Calculated properties

Calculations on MgNaO6WY (Pc, no. 7) with an optimally tuned hybrid (PBE-based, with a spin-orbit correction) yield a calculated E_g^dir − E_g (optimally tuned hybrid) of 0.01 eV.
When ZnGa2Te4 (I-4) is measured, the band gap is 1.35 eV (defect chalcopyrite, 298 K), the band gap is 1.35 eV (defect chalcopyrite, 298 K, structure uncertain) and the density is 5.67 g/cm³ (defect chalcopyrite, structure type marked uncertain). Calculations on defect chalcopyrite ZnGa2Te4 (I-4) with HSE06 yield a calculated direct band gap of 1.93 eV, a calculated SOC-corrected band gap of 1.58 eV, a mass density of 5.48 g/cm^3 and a formation energy ΔE_cp relative to the most competing phases of -16 meV per atom.
With r2SCAN, we obtain for KMo2O8Pr (112) (C2/c, no. 15) (remark: perhaps lowered by a distortion) a γ_surf of 0.6 J/m^2.
With r2SCAN, we obtain for N2Sc3Zn (P63/mmc, no. 194) a modulus of rigidity of 63 GPa and a Young's modulus of 162 GPa.
With an optimally tuned hybrid (PBE-based), we obtain for ordered Cd0.75Zn0.25S (P-43m, no. 215) a tuned fraction of short-range exact exchange of 29.8 % and a spread Ω of the Wannier function used in the optimal tuning of 2.95 Å².
With r2SCAN, we obtain for a neutral O vacancy (V(O)) in Ca5Ge3O11 (P-1, no. 2) a vacancy-induced change in total magnetic moment of 0.00 μ_B.
Calculations on interstitial Co in antifluorite Mg2Ge (Fm-3m) with r2SCAN (remark: may include the filling of a band) yield an interstitial cobalt binding energy of -1.54 eV.
Calculations on Al2Se4Zn (102) (I-4, no. 82) with r2SCAN+rVV10 yield a γ_surf of 0.8 J/m^2.